First-principles data

1. tetragonal Sr2Cs2PAs in P4mm, tetragonal: HSE calculated electronic band gap 1.73 eV
2. hexagonal intermetallic PuGa2 in P6/mmm, hexagonal: r2SCAN+SOC calculated electronic band gap 0.00 eV
3. orthorhombic vanadium silicide VSi2 in Pnma, orthorhombic: LAK calculated electronic band gap 0.00 eV [expt.: VSi2 (P6222): band gap 0 eV (a metal, no gap)]
4. tetragonal intermetallic YHf4Co5 in P4/mmm, tetragonal: GGA-PBEsol calculated electronic band gap 0.00 eV
5. HfTiAg3 in P4mm: GGA-PBEsol calculated electronic band gap 0.00 eV
6. orthorhombic AlGa6N3Sb4 in Imm2, orthorhombic: optPBE-vdW calculated electronic band gap 0.00 eV
7. trigonal Ca6SO2Cl6 in P-31m, trigonal: vdW-DF-cx calculated electronic band gap 3.65 eV
8. rhombohedral strontium palladium bismuth oxide SrPdBi2O6 in R3, rhombohedral: rSCAN calculated electronic band gap 1.22 eV
9. tetragonal intermetallic Pd8CuAg in P4/m, tetragonal: PBEsol+DMFT calculated electronic band gap 0.00 eV
10. monoclinic nickel cobalt gold selenide Ni2CoAuSe8 in C2/m, monoclinic: optPBE-vdW calculated electronic band gap 0.00 eV
11. tetragonal intermetallic MnIrCoAl in P4/nmm, tetragonal, uniaxial strain ε = +2.4% along [001]: HSE calculated electronic band gap 0.00 eV
12. tetragonal Pb3GeS2SeTe in I4mm, tetragonal: GGA-PBEsol calculated electronic band gap 0.24 eV
13. tetragonal intermetallic Ta5WCr4 in P4/mmm, tetragonal: HISS calculated electronic band gap 0.00 eV
14. triclinic Sn3Ge3Cl16 in P1, triclinic, uniaxial strain ε = +4.5% along [100]: rVV10 calculated electronic band gap 1.26 eV
15. CaNiN in P42/mmc: LDA calculated electronic band gap 0.00 eV
16. W4Se5Te3 in P3m1, -1% biaxial strain in the (0001) plane: HSE06@PBE calculated electronic band gap 0.78 eV
17. monoclinic C6H18Cl4P2Si in P21/c, monoclinic, at 1 GPa: HSE06+D3 calculated electronic band gap 5.65 eV
18. Ga3SbSTe5 in R3m: HSE06+D3(BJ) calculated electronic band gap 0.00 eV
19. Zr4NbC4 in I4/m: r²SCAN calculated electronic band gap 0.00 eV
20. monoclinic MgPbAsO4F in C2/c, monoclinic: B3LYP calculated electronic band gap 5.13 eV
21. trigonal MoTaSSe3 in P-3m1, trigonal, at 8 GPa: rVV10 calculated electronic band gap 0.00 eV
22. ZrAl2N in Cmmm, on the lattice of ZrTi2N: r²SCAN calculated electronic band gap 0.00 eV
23. tetragonal calcium copper arsenide CaCuAs in I41md, tetragonal: LDA calculated electronic band gap 0.00 eV
24. monoclinic titanium vanadium boride Ti3VB4 in Cm, monoclinic: LAK calculated electronic band gap 0.00 eV